Crystal & Space group & System & Method & Remark & Result & experimental value \\
\hline
TiHfCN & #123 & (110) facet, 4.4 Å thick film & GGA-PBE & - & density of states within about 0.2 eV of the Fermi level 0.338 states/eV per atom & - \\
Mg3Zn2O5 & C2/m & (100) surface, 13.0 Å film & GGA-PBEsol & - & surface energy 2.6 J/m2 & - \\
GaBAl$_6$P$_8$ & #1 & - & PBE0 & - & calculated band gap 2.8 eV & - \\
NbSSe & - & Br substituting for Se in a sheet, 25% Br & r²SCAN & doubtful & work function 5.9 eV & - \\
AlVC$_2$ & #156 & - & GGA-PBEsol & - & density of states within about 0.4 eV of the Fermi level 0.233 states/eV per atom & - \\
YScN$_2$ & #123 & - & PET-MAD-S 1.6 (machine-learned potential) & - & volume 13 Å³/atom & - \\
SiP & - & atomically thin sheet & r²SCAN & - & ionization potential 6.0 eV & - \\
ε-TaN & #189 & (10-11) facet, 7.3 Å thick film & GGA-PBEsol & - & work function 4.2 eV & TaN (phase not stated): work function 4.3 eV (film, approximate, gate metal) \\